Relaxed structures from a DFT study of Ru(CH3C(CH)C(CH2)CH3) adsorbed on Al/Ru-terminated RuAl(110)

They can include metastable forms and reference structures, such as a clean host or a free molecule. Learned potentials proposed many of the starting structures, and made any amorphous part.

A slab (Al32C6H9Ru33), relaxed in rev-vdW-DF2 with the first 32 atoms held:
80
Lattice="10.3674 0 0 -3.4558 9.7744 0 0 0 25" pbc="T T F"
Ru 0.864 1.222 6
Al 3.456 1.222 6
Ru 6.048 1.222 6
Al 8.639 1.222 6
Al 0 3.665 6
Ru 2.592 3.665 6
Al 5.184 3.665 6
Ru 7.776 3.665 6
Ru -0.864 6.109 6
Al 1.728 6.109 6
Ru 4.32 6.109 6
Al 6.912 6.109 6
Al -1.728 8.553 6
Ru 0.864 8.553 6
Al 3.456 8.553 6
Ru 6.048 8.553 6
Al 0 0 8.116
Ru 2.592 0 8.116
Al 5.184 0 8.116
Ru 7.776 0 8.116
Ru -0.864 2.444 8.116
Al 1.728 2.444 8.116
Ru 4.32 2.444 8.116
Al 6.912 2.444 8.116
Al -1.728 4.887 8.116
Ru 0.864 4.887 8.116
Al 3.456 4.887 8.116
Ru 6.048 4.887 8.116
Ru -2.592 7.331 8.116
Al 0 7.331 8.116
Ru 2.592 7.331 8.116
Al 5.184 7.331 8.116
Ru 0.874 1.211 10.213
Al 3.456 1.219 10.249
Ru 6.06 1.236 10.187
Al 8.651 1.223 10.203
Al 0.001 3.663 10.207
Ru 2.603 3.666 10.211
Al 5.173 3.652 10.233
Ru 7.769 3.668 10.212
Ru -0.873 6.103 10.206
Al 1.73 6.108 10.204
Ru 4.33 6.096 10.21
Al 6.912 6.111 10.215
Al 3.463 8.54 10.225
Ru 6.05 8.548 10.216
Al -1.724 8.551 10.233
Ru 0.862 8.55 10.226
Al 5.302 0.062 12.218
Al 0.022 0.036 12.336
Ru 7.831 0.017 12.299
Al 1.662 2.485 12.281
Al 6.867 2.457 12.347
Ru 9.45 2.474 12.296
Ru 0.876 4.909 12.296
Ru 6.041 4.887 12.298
Al 8.63 4.91 12.347
Al -0.122 7.304 12.319
Ru 7.693 7.348 12.322
Ru 4.256 2.422 12.412
Al 3.473 4.854 12.359
Ru 2.531 7.29 12.354
Al 5.121 7.328 12.351
Ru 2.582 0.059 12.481
C 3.827 0.709 14.031
Ru 1.057 8.527 14.092
H 4.376 1.71 14.256
H -2.361 7.733 14.46
C 2.563 0.413 14.687
H 1.756 2.423 14.925
H 0.602 1.131 15.328
C -0.708 8.844 15.333
C 1.665 1.419 15.371
C -1.846 7.873 15.449
H -1.512 6.887 15.801
H -2.622 8.246 16.142
C 0.457 8.708 16.149
H 1.95 1.496 16.438
H 0.955 9.595 16.555
H 0.572 7.798 16.747

A slab (Al32C6H9Ru33), relaxed in rev-vdW-DF2 with the first 32 atoms held:
80
Lattice="10.3674 0 0 -3.4558 9.7744 0 0 0 25" pbc="T T F"
Ru 0.864 1.222 6
Al 3.456 1.222 6
Ru 6.048 1.222 6
Al 8.639 1.222 6
Al 0 3.665 6
Ru 2.592 3.665 6
Al 5.184 3.665 6
Ru 7.776 3.665 6
Ru -0.864 6.109 6
Al 1.728 6.109 6
Ru 4.32 6.109 6
Al 6.912 6.109 6
Al -1.728 8.553 6
Ru 0.864 8.553 6
Al 3.456 8.553 6
Ru 6.048 8.553 6
Al 0 0 8.116
Ru 2.592 0 8.116
Al 5.184 0 8.116
Ru 7.776 0 8.116
Ru -0.864 2.444 8.116
Al 1.728 2.444 8.116
Ru 4.32 2.444 8.116
Al 6.912 2.444 8.116
Al -1.728 4.887 8.116
Ru 0.864 4.887 8.116
Al 3.456 4.887 8.116
Ru 6.048 4.887 8.116
Ru -2.592 7.331 8.116
Al 0 7.331 8.116
Ru 2.592 7.331 8.116
Al 5.184 7.331 8.116
Al 0.019 3.7 10.149
Ru 0.858 1.239 10.233
Al 3.455 1.199 10.227
Ru 6.054 1.236 10.228
Al 8.635 1.197 10.212
Ru 7.771 3.635 10.216
Ru 2.605 3.66 10.202
Al 5.179 3.669 10.202
Ru -0.872 6.115 10.21
Al 1.732 6.111 10.233
Ru 4.324 6.105 10.211
Al 6.926 6.089 10.224
Ru 6.05 8.53 10.212
Ru 0.867 8.564 10.224
Al 3.451 8.552 10.199
Al -1.7 8.543 10.287
Al -3.361 9.652 12.189
Al 5.175 0.028 12.338
Al 1.767 2.406 12.321
Ru -0.86 2.521 12.304
Ru 4.307 2.461 12.294
Ru 0.829 4.814 12.294
Ru 5.985 4.865 12.29
Al 8.58 4.881 12.293
Al 0.062 7.289 12.293
Al 5.234 7.336 12.343
Ru 2.644 7.376 12.311
Ru 7.777 0.013 12.393
Al 6.883 2.454 12.382
Al 3.395 4.912 12.361
Ru -2.556 7.242 12.479
Ru -0.881 9.725 12.537
Ru 9.424 0.964 14.026
C 1.064 0.496 14.211
C 6.893 7.454 14.493
C -2.071 7.747 14.583
C -1.565 9.153 14.592
H 1.389 1.451 14.678
H 6.179 8.28 14.652
H 6.557 6.512 14.94
H -0.177 6.693 15.007
H -1.642 5.714 15.2
C -1.229 6.723 15.333
H 3.363 0.724 15.45
H 0.418 8.8 15.461
C -0.446 9.467 15.578
H -1.237 6.953 16.415
H -0.819 9.353 16.614

A slab (Al32C6H9Ru33), relaxed in rev-vdW-DF2 with the first 32 atoms held:
80
Lattice="10.3674 0 0 -3.4558 9.7744 0 0 0 25" pbc="T T F"
Ru 0.864 1.222 6
Al 3.456 1.222 6
Ru 6.048 1.222 6
Al 8.639 1.222 6
Al 0 3.665 6
Ru 2.592 3.665 6
Al 5.184 3.665 6
Ru 7.776 3.665 6
Ru -0.864 6.109 6
Al 1.728 6.109 6
Ru 4.32 6.109 6
Al 6.912 6.109 6
Al -1.728 8.553 6
Ru 0.864 8.553 6
Al 3.456 8.553 6
Ru 6.048 8.553 6
Al 0 0 8.116
Ru 2.592 0 8.116
Al 5.184 0 8.116
Ru 7.776 0 8.116
Ru -0.864 2.444 8.116
Al 1.728 2.444 8.116
Ru 4.32 2.444 8.116
Al 6.912 2.444 8.116
Al -1.728 4.887 8.116
Ru 0.864 4.887 8.116
Al 3.456 4.887 8.116
Ru 6.048 4.887 8.116
Ru -2.592 7.331 8.116
Al 0 7.331 8.116
Ru 2.592 7.331 8.116
Al 5.184 7.331 8.116
Al 3.429 8.523 10.149
Ru 0.886 1.228 10.211
Al 3.479 1.216 10.223
Ru 6.074 1.237 10.215
Al 8.662 1.234 10.212
Al -0.001 3.671 10.199
Ru 2.596 3.664 10.211
Al 5.179 3.669 10.202
Ru 7.764 3.655 10.228
Ru -0.874 6.103 10.224
Al 1.727 6.105 10.233
Ru 4.329 6.099 10.202
Al 6.932 6.118 10.227
Ru 0.855 8.559 10.21
Ru 6.029 8.552 10.233
Al -1.71 8.53 10.287
Al -3.309 9.726 12.188
Al 5.17 0.059 12.292
Al 1.739 2.396 12.343
Ru 4.319 2.511 12.29
Ru 0.839 4.824 12.311
Ru 6.027 4.894 12.293
Al 8.611 4.886 12.338
Al 0.06 7.287 12.294
Al 5.232 7.307 12.321
Ru 2.649 7.388 12.294
Ru 4.248 9.745 12.304
Ru 9.49 2.437 12.393
Al 6.891 2.468 12.383
Al 3.413 4.936 12.361
Ru -2.551 7.364 12.537
Ru -0.769 9.772 12.478
Ru 9.144 0.567 14.026
C 6.801 8.606 14.212
C 2.179 0.796 14.491
C -2.236 8.201 14.592
C -1.081 9.149 14.582
H 1.162 1.19 14.653
H 6.009 7.981 14.679
H 2.954 1.428 14.936
H 0.549 7.721 15.007
H 0.977 9.431 15.2
C 0.165 8.702 15.333
H 7.359 6.363 15.45
H -1.237 6.453 15.46
C -2.156 7.043 15.578
H -0.055 8.631 16.414
H -2.173 7.433 16.613

A slab (Al32C6H9Ru33), relaxed in rev-vdW-DF2 with the first 32 atoms held:
80
Lattice="10.3674 0 0 -3.4558 9.7744 0 0 0 25" pbc="T T F"
Ru 0.864 1.222 6
Al 3.456 1.222 6
Ru 6.048 1.222 6
Al 8.639 1.222 6
Al 0 3.665 6
Ru 2.592 3.665 6
Al 5.184 3.665 6
Ru 7.776 3.665 6
Ru -0.864 6.109 6
Al 1.728 6.109 6
Ru 4.32 6.109 6
Al 6.912 6.109 6
Al -1.728 8.553 6
Ru 0.864 8.553 6
Al 3.456 8.553 6
Ru 6.048 8.553 6
Al 0 0 8.116
Ru 2.592 0 8.116
Al 5.184 0 8.116
Ru 7.776 0 8.116
Ru -0.864 2.444 8.116
Al 1.728 2.444 8.116
Ru 4.32 2.444 8.116
Al 6.912 2.444 8.116
Al -1.728 4.887 8.116
Ru 0.864 4.887 8.116
Al 3.456 4.887 8.116
Ru 6.048 4.887 8.116
Ru -2.592 7.331 8.116
Al 0 7.331 8.116
Ru 2.592 7.331 8.116
Al 5.184 7.331 8.116
Ru 0.855 1.221 10.222
Al 3.459 1.222 10.228
Ru 6.055 1.216 10.236
Al 8.634 1.214 10.248
Al 0.013 3.675 10.209
Ru 2.588 3.664 10.198
Al 5.168 3.664 10.23
Ru 7.795 3.684 10.18
Ru -0.875 6.117 10.2
Al 1.708 6.092 10.208
Ru 4.306 6.109 10.193
Al 6.895 6.122 10.212
Ru 0.866 8.546 10.199
Al -1.725 8.556 10.212
Al 3.459 8.561 10.228
Ru 6.037 8.571 10.227
Al 6.93 2.626 12.196
Al 1.765 2.417 12.326
Al 3.436 4.811 12.349
Ru 5.994 4.948 12.313
Al 8.599 4.92 12.296
Ru 2.606 7.236 12.261
Ru -2.563 7.324 12.303
Al 0.018 7.302 12.345
Al 5.204 7.341 12.303
Al -3.409 9.736 12.32
Al 1.724 9.655 12.323
Ru -0.861 9.756 12.316
Ru 4.346 2.375 12.401
Ru 9.495 2.421 12.435
Ru 0.838 4.834 12.36
Ru 4.363 9.772 12.572
H -0.342 3.875 13.364
C 8.197 1.639 13.75
Ru 6.046 1.448 14.077
H 4.442 8.968 14.353
C 3.494 9.398 14.846
C 7.948 1.773 15.168
H 2.84 8.575 15.151
H 8.249 3.902 15.307
C 7.223 0.699 15.768
C 8.402 2.997 15.912
H -0.885 2.924 16.122
H 7.873 3.118 16.866
C 6.783 0.656 17.202
H 2.491 9.728 17.323
H 6.462 1.639 17.572
H 7.606 0.306 17.849

A slab (Al32C6H9Ru33), relaxed in rev-vdW-DF2 with the first 32 atoms held:
80
Lattice="10.3674 0 0 -3.4558 9.7744 0 0 0 25" pbc="T T F"
Ru 0.864 1.222 6
Al 3.456 1.222 6
Ru 6.048 1.222 6
Al 8.639 1.222 6
Al 0 3.665 6
Ru 2.592 3.665 6
Al 5.184 3.665 6
Ru 7.776 3.665 6
Ru -0.864 6.109 6
Al 1.728 6.109 6
Ru 4.32 6.109 6
Al 6.912 6.109 6
Al -1.728 8.553 6
Ru 0.864 8.553 6
Al 3.456 8.553 6
Ru 6.048 8.553 6
Al 0 0 8.116
Ru 2.592 0 8.116
Al 5.184 0 8.116
Ru 7.776 0 8.116
Ru -0.864 2.444 8.116
Al 1.728 2.444 8.116
Ru 4.32 2.444 8.116
Al 6.912 2.444 8.116
Al -1.728 4.887 8.116
Ru 0.864 4.887 8.116
Al 3.456 4.887 8.116
Ru 6.048 4.887 8.116
Ru -2.592 7.331 8.116
Al 0 7.331 8.116
Ru 2.592 7.331 8.116
Al 5.184 7.331 8.116
Ru 0.882 1.21 10.205
Al 3.464 1.241 10.212
Ru 6.046 1.224 10.206
Al 8.646 1.24 10.211
Al -0.011 3.65 10.209
Ru 2.582 3.672 10.204
Al 5.181 3.659 10.233
Ru 7.755 3.675 10.209
Ru -0.857 6.112 10.223
Al 1.734 6.126 10.209
Ru 4.322 6.085 10.179
Al -1.749 8.527 10.247
Al 3.438 8.545 10.209
Ru 0.85 8.567 10.2
Ru 6.049 8.559 10.232
Al 6.927 6.127 10.257
Al 5.127 7.251 12.199
Al 0.065 0.033 12.339
Ru 2.647 0.004 12.274
Ru -0.857 2.444 12.318
Al 1.736 2.435 12.339
Ru 4.323 2.436 12.318
Al 6.923 2.417 12.336
Al -1.672 4.87 12.274
Ru 0.912 4.873 12.284
Al 3.487 4.879 12.329
Al 0.011 7.318 12.306
Ru 2.577 7.322 12.32
Ru 4.357 9.746 12.311
Al 1.774 9.769 12.334
Ru 6.093 4.869 12.36
Ru -2.573 7.306 12.674
Ru 5.713 8.593 14.139
C 6.404 6.642 14.184
H 5.733 5.721 14.26
C 7.733 6.492 14.756
C -1.953 7.737 14.892
H 1.108 0.102 15.082
H 7.642 4.348 15.055
H -1.073 5.005 15.114
H 0.106 7.021 15.11
C -2.855 8.9 15.068
H -0.093 8.784 15.243
C 8.242 5.215 15.366
C -0.565 7.817 15.472
H 6.86 8.797 15.994
H 8.18 5.302 16.466
H -0.624 7.727 16.574
